CaGa2P2 (P63/mmc): theory against experiment

### Lattice constant c
| source | value | notes |
|---|---|---|
| DFT (PBE) | 16.53 Å | calculated |
| lab | 16.393 Å | hexagonal, single crystal, 200 K |

### Lattice constant a
| source | value | notes |
|---|---|---|
| DFT (PBE) | 3.869 Å | calculated |
| lab | 3.824 Å | hexagonal, single crystal, 200 K |

### Density
| source | value | notes |
|---|---|---|
| rev-vdW-DF2 | 3.81 g/cm³ | calculated |
| DFT (PBE) | 3.741 g/cm³ | calculated |
| DFT (r2SCAN) | 3.83 g/cm³ | calculated |
| r²SCAN+rVV10 | 3.87 g/cm³ | calculated |
| hybrid DFT (HSE06) | 3.8 g/cm³ | calculated |
| lab | 3.853 g/cm³ | hexagonal, single crystal, 200 K, X-ray density |